Computed values

crystal	symmetry	system	method	remark	result
BeHg4Te5	-	film, in (010) orientation,, slab thickness of about 9 Å, indexed in the ordered cell, Te atoms nearest the surface replaced with S	DFT (r2SCAN)	-	ionisation energy 5.52 eV
A15 Mo3Al	Pm-3n	Cr substituting for Al, 1 in 8	DFT (r2SCAN)	-	electronic density of states near the Fermi level (within about 0.4 eV) 0.509 states/eV per atom; DOS spin polarization near EF 14.35 %; net spin magnetisation per cell 2.474 Bohr magnetons; largest single-site spin moment (m_max) 2.485 Bohr magnetons
cubic GaMn2Rh	F-43m	-	DFT (PBEsol)	not the ground state	a 5.956 Å
rhombohedral C3HfMoTa2	R3m	-	hybrid DFT (HSE06)	doubtful: it includes the strain energy of another functional's geometry	formation enthalpy -0.59 eV/atom
monoclinic Au5Mg2Pd5	C2/m	neutral Au vacancy (V_Au) (next to 2 Au, 4 Mg and 6 Pd), relative to the pure elements, supercell of 36 atoms	DFT (PBEsol)	-	ΔEf 1.61 eV
rhombohedral CoNi4Pd2	R3m	substitutional Ag on the Pd site (Ag_Pd) (next to 3 Co, 3 Ni and 6 Pd), with 25% silver	DFT (PBEsol)	-	a 2.581 Å; cell parameter along the c axis 43.39 Å; mean distance between the dopant and its 12 nearest neighbours 2.647 Å; per-atom volume change ΔV/V0 1.072 %
monoclinic CdIn2S2Se2	C2	neutral In vacancy (V_In) (site 1 of 2), supercell of 35 atoms	r2SCAN+D3(BJ)	-	net spin magnetisation per cell 1 Bohr magnetons; largest single-site spin moment (m_max) 0.179 Bohr magnetons
ScGeTe4	Cmc21	-	DFT (LDA)	doubtful: it includes the strain energy of another functional's geometry	formation enthalpy -0.50 eV/atom
monoclinic Cd3Se2Te3Zn2	Cm	substitutional In on the Cd site (In_Cd) (next to 4 Se), substitution level 1/9	DFT (r2SCAN)	doubtful: the moment doesn't fit the electron count, so bands are partly filled on this k-mesh	net spin magnetisation per cell 0.778 Bohr magnetons; largest single-site spin moment (m_max) 0.180 Bohr magnetons
tetragonal Au8In	I4/mmm	-	hybrid DFT (HSE06)	-	formation enthalpy -0.07 eV/atom
triclinic LaO2	P-1	-	hybrid DFT (HSE06)	-	electronic density of states near the Fermi level (within about 0.2 eV) 0.350 states/eV per atom
orthorhombic ordered InAs0.5Sb0.5	Pmc21	neutral Sb vacancy (V_Sb), supercell of 32 atoms	DFT (PBEsol)	doubtful: the moment doesn't fit the electron count, so bands are partly filled on this k-mesh	net spin magnetisation per cell 0.743 Bohr magnetons; largest single-site spin moment (m_max) 0.101 Bohr magnetons
hexagonal In2Mg3Pt3	P63/mcm	neutral interstitial Ne (Ne_i), relative to the pure elements, supercell of 32 atoms	MACE-MPA-0 (machine-learned potential)	-	ΔEf 0.20 eV
tetragonal Al5Mn2V	I4/mmm	(1 0 0) facet, d_slab = 7.6 Å	DFT (PBEsol)	-	specific surface energy 1.99 J/m^2
kotulskite (palladium monotelluride)	P63/mmc	(10-10) facet, d_slab = 10.8 Å	PET-OMat-S (machine-learned potential)	-	specific surface energy 0.38 J/m^2
Ga3AlAs2Sb2	Cm	(010) surface, 4.2 Å film	hybrid DFT (HSE06)	-	ionisation energy 5.55 eV
hexagonal AlC4RuTi6	P-6m2	substitutional Si on the Al site (Si_Al), substitution level 1/4	r2SCAN+D3(BJ)-ATM	-	substitutional energy -0.38 eV
U3Ru2RhSn3	P-6	-	DFT (PBEsol)	-	formation enthalpy -0.24 eV/atom
monoclinic BiLuO4	P2/c	(0 0 1) facet, d_slab = 5.4 Å	hybrid DFT (HSE06)	-	ionisation energy 8.35 eV
IrSF	R3m	Se substituting for S, 1 in 16	rVV10	-	substitutional energy 0.54 eV
trigonal AlSiY	P31m	neutral antisite Si on the Al sublattice (Si_Al), supercell of 54 atoms	v2-sregTM	-	electronic density of states near the Fermi level (within about 0.4 eV) 0.415 states/eV per atom
trigonal CrMo2N4Ru	P-3m1	-	hybrid DFT (HSE06)	-	electronic density of states near the Fermi level (within about 0.4 eV) 0.406 states/eV per atom
orthorhombic Ag2Au6Ca3Sr	F222	-	DFT (r2SCAN)	doubtful: the cell and its end members may not have kept one structure	ΔE_mix vs. Fmmm Sr2Au3Ag and Fmmm Ca2Au3Ag 6.164 meV/atom
monoclinic MoSSe3W	Pm	-	r2SCAN+D3(BJ)	-	a 5.657 Å; cell parameter along the b axis 3.268 Å; cell parameter along the c axis 12.90 Å; theoretical density 7.643 g/cc; mean distance to the closest neighbouring atom 2.465 Å; interaxial angle β in the conventional cell 90.03 degrees